DFT results

compound	space group	system	functional	remark	result
4H-SiC	-	vacancy–Ga defect pair (Vac_C–Ga_Si), 4H, charge state 0, S = 1/2, hexagonal Si and quasi-cubic C sites, approximately Cs symmetry	r²SCAN on HSE06 geometries	-	net spin magnetization summed over all C sites 0.26 electrons; net spin magnetization summed over all Ga sites 0.01 electrons; net spin magnetization summed over all Si sites 0.73 electrons
ordered Hf0.5Zr0.5O2	Pc, #7	W–C defect pair (W_Hf–C_O), ferroelectric orthorhombic phase with alternating (001) planes of Hf and Zr, q = -1, S = 1/2, at the O site neighboring 1 Hf and 2 Zr at 2.11 Å on average, near-C1 symmetry	PBEsol on HSE06 geometries	-	net spin magnetization summed over all C sites -0.03 electrons; net spin magnetization summed over all Hf sites 0.02 electrons; net spin magnetization summed over all O sites 0.24 electrons; net spin magnetization summed over all W sites 0.70 electrons; net spin magnetization summed over all Zr sites 0.08 electrons
α-quartz SiO2	P3_221, #154	K–C defect pair (K_i–C_O), Q = +1, S = 1, ~C1	PBEsol on HSE06 geometries	-	net spin magnetization summed over all C sites 1.62 electrons; net spin magnetization summed over all K sites 0.04 electrons; net spin magnetization summed over all O sites 0.26 electrons; net spin magnetization summed over all Si sites 0.09 electrons
baddeleyite-type HfO2	-	Zr–C defect pair (Zr_Hf–C_O), charge state -1, total spin 1/2, O site with CN = 4 (avg. O–Hf 2.20 Å), point group ≈ C1	r²SCAN on HSE06 geometries	this charge is never the stable one	net spin magnetization summed over all C sites 0.69 electrons; net spin magnetization summed over all Hf sites 0.09 electrons; net spin magnetization summed over all O sites 0.20 electrons; net spin magnetization summed over all Zr sites 0.03 electrons
cubic diamond (C)	-	substitutional Cd dopant (Cd_C), q = 0, S = 1, approx. C3v	PBEsol on HSE06 geometries	-	net spin magnetization summed over all C sites 1.77 electrons; net spin magnetization summed over all Cd sites 0.23 electrons
β-Ga2O3	-	C at an interstitial site (C_i), charge state +1, total spin 1/2, approximate point group C1	r²SCAN on HSE06 geometries	this charge is never the stable one	net spin magnetization summed over all C sites 0.66 electrons; net spin magnetization summed over all Ga sites 0.09 electrons; net spin magnetization summed over all O sites 0.25 electrons
m-ZrO2	-	Ga–C defect pair (Ga_Zr–C_O), charge state 0, total spin 1/2, O site with CN = 3 (avg. O–Zr 2.09 Å), point group ≈ C1	DD-PBE0 on HSE06 geometries	this charge is never the stable one	net spin magnetization summed over all C sites 0.72 electrons; net spin magnetization summed over all Ga sites 0.01 electrons; net spin magnetization summed over all O sites 0.21 electrons; net spin magnetization summed over all Zr sites 0.06 electrons
sinoite (Si2N2O)	-	P–C defect pair (P_Si–C_N), charge state -1, total spin 1/2, approximate point group C1	r²SCAN on HSE06 geometries	this charge is never the stable one	net spin magnetization summed over all C sites 0.01 electrons; net spin magnetization summed over all N sites 0.28 electrons; net spin magnetization summed over all O sites 0.18 electrons; net spin magnetization summed over all P sites 0.46 electrons; net spin magnetization summed over all Si sites 0.07 electrons